Simulation summary

- BiSb3Se6 in P21/m, No. 11, (20-1)-oriented surface, slab: large: the study of adsorption in HSE06 (starting from r2SCAN+rVV10's structures) E_ads of CO (HSE06) -0.02 eV
- stibnite (antimony sulfide), (001)-oriented surface, slab: large: the study of adsorption in HSE06 (starting from r2SCAN+rVV10's structures) E_ads of CO (HSE06) -0.05 eV